Formula; Space group; Method; Result
La₅Rh₂In₂; Cmce; r²SCAN; "field gradient Vzz (Rh) -16.2 ×10²¹ V/m²; field gradient's asymmetry (Rh) 0.61; field gradient Vzz (In) 15.1 ×10²¹ V/m²; field gradient's asymmetry (In) 0.28; quadrupole coupling size (In) 281 MHz; highest NQR line (In) 46.6 MHz"
K₂VO(P₂O₇); P4bm; r2SCAN+U; distance to the next valence band of its spin 1.58 eV
YAg₃F₆; R3̄c; r²SCAN; "energy above hull 113 meV/atom; cohesive energy 4.18 eV/atom; density 5.43 g/cm³"
double perovskite Ba₂CoWO₆; -; r2SCAN+U shifted to the HSE06 gap; "refractive index at long wavelengths 2.18; electronic permittivity 4.75; refractive index at 589 nm 2.25; Abbe number 22; onset of direct absorption at 1 per μm 3.86 eV; theoretical onset above band gap 0.40 eV"